DFT results

bismuth titanium iron oxide (Bi₂TiFeO₆) (Amm2), -4.5% (001) biaxial strain
functional: LAK
net spin moment: 0.40 Bohr magnetons per atom

silicon-II
functional: GFN1-xTB (tight binding)
bulk modulus B0: 120 GPa
experiment: Si (diamond, Fd-3m): bulk modulus 98.8 GPa

tellurium-I, +1.6% strain along [11̄00], no Poisson relaxation
functional: SevenNet-l3i5 (machine-learned potential)
elastic strain energy: 0.761 meV/atom
axial stress under uniaxial loading (tensile positive): 0.413 GPa

sodium niobium nitride (NaNbN₂) (R3̄m)
functional: r2SCAN
V/N: 11.9 Å³ per atom